Sn5C4O (space group R-3m); r²SCAN; D(E) averaged from about 0.2 eV below to about 0.2 eV above EF 0.188 states/eV per atom; C11 273.8 GPa; C12 74.85 GPa; C13 53.50 GPa; C33 277.8 GPa; C44 16.55 GPa
PtAgCu2 (space group Pmm2); EAM (force field); minimum optical phonon frequency ω_min at the Γ point (imaginary modes negative) 52.71 cm^-1
K7Ag5Sb4O16 (space group P2); HSE; theoretical lowest direct band-gap energy E_dir 2.765 eV
AlBN2 (space group R3m); HSE (remark: without LO-TO splitting); highest Γ-point phonon frequency 1049 cm^-1